{"compound": "CaCuP", "space_group": "P63/mmc", "method": "r2SCAN+rVV10", "net magnetic moment μ [μB per atom]": 0.0}
{"compound": "Ba6Zn2Ta3WO18", "space_group": "I4/mmm", "method": "r²SCAN", "net magnetic moment μ [μB per atom]": 0.0}